{"compound": "inverse spinel Zn2SnO4", "space_group": "Imma", "method": "DFT-HSE06", "calculated band gap [eV]": 2.82}
{"compound": "Li2Pd2Sb", "space_group": "R-3m", "method": "DFT-PBE", "density [g/cm³]": 7.21, "energy above competing phases [meV/atom]": 26, "cohesive energy [eV/atom]": 3.23, "states at Fermi level [per eV per atom]": 0.42}